First-principles data

A neutral Si vacancy in Ni7Si [Fm-3m] (32-atom cell) was studied in r²SCAN+rVV10 (remark: doubtful), where its net spin magnetization integrated over the cell equals 16.15 Bohr magnetons.